Computed values

formula & space group & case & theory & out-of-plane strain normal to (0001) [%] \\
\hline
trigonal W$_{4}$Se$_{7}$Te & P3m1, no. 156 & -2.4% biaxial strain in the (0001) plane & PBE+D3(BJ) & 0.969 \\
trigonal NbWSe$_{3}$Te & P3m1, no. 156 & +1.5% biaxial strain in the (0001) plane & PBE+D3(BJ) & -0.612 \\
Ti2NBr & P-6m2 & +2% biaxial strain in the (0001) plane & DFT-PBEsol & -0.730 \\
mitrofanovite Pt$_{3}$Te$_{4}$ & - & +2% biaxial strain in the (0001) plane & PBE+D3(BJ) & -2.256 \\
trigonal Ga$_{5}$AlP$_{6}$ & P3m1, no. 156 & +0.5% biaxial strain in the (0001) plane & DFT-PBE & -0.180 \\
hexagonal WMoS$_{4}$ & P$\bar{6}$m2, no. 187 & +2.4% biaxial strain in the (0001) plane & PBE+D3(BJ) & -0.772 \\
Y2InGaO6 & P-6m2 & -1% biaxial strain in the (0001) plane & DFT-PBEsol & 1.136 \\
hexagonal V$_{2}$SiN$_{2}$S$_{2}$ & P$\bar{6}$m2, no. 187 & -1.6% biaxial strain in the (0001) plane & DFT-PBE & 0.609 \\
trigonal MoSeTe & P$\bar{3}$m1, no. 164 & +1% biaxial strain in the (0001) plane & PBE+D3(BJ) & -0.420 \\
trigonal NbSeTe & P3m1, no. 156 & +1.5% biaxial strain in the (0001) plane & PBE+D3(BJ) & -0.662 \\
rhombohedral Si$_{7}$C$_{3}$Ge$_{4}$ & R3m, no. 160 & -1% biaxial strain in the (0001) plane & DFT-PBE & 0.619 \\
rhombohedral Ag$_{3}$AsO$_{3}$ & R3c, no. 161 & -1% biaxial strain in the (0001) plane & DFT-PBEsol & 1.107 \\
trigonal Co$_{2}$NiSi$_{6}$ & P$\bar{3}$m1, no. 164 & -1.5% biaxial strain in the (0001) plane & DFT-PBEsol & 1.176 \\
trigonal WSSe & P3m1, no. 156 & +1.6% biaxial strain in the (0001) plane & PBE+D3(BJ) & -0.544 \\
rhombohedral Sc$_{2}$RuBiO$_{6}$ & R3, no. 146 & +1.5% biaxial strain in the (0001) plane & DFT-PBE & -1.951 \\
rhombohedral BiSbSTe$_{2}$ & R3m, no. 160 & +2.4% biaxial strain in the (0001) plane & PBE+D3(BJ) & -2.783 \\